Computed values

| Crystal | Symmetry | Functional | Remark | Result |
|---|---|---|---|---|
| nickel ditelluride | Pa-3 | DFT-r2SCAN | without LO-TO splitting | highest zone-center phonon 177 cm-1 |
| HfGaSi | Imma | PET-OMat-S (machine-learned potential) | - | bulk modulus 112 GPa |
| TiMo2S4Se2 | P-3m1 | vdW-DF-cx | - | density of states within about 0.2 eV of the Fermi level 0.453 states/eV per atom |
| Nb2WTaC4 | Cm | DFT-PBEsol | - | volume 11.1 Å³/atom |